* CH₃C(CH)N adsorbed on the Mo(110) surface: rev-vdW-DF2 net Bader charge on the adsorbate -1.37 e, work function change on adsorption (one adsorbate per 1.12 nm²) -0.42 eV, highest harmonic wavenumber of the adsorbate 3035 cm-1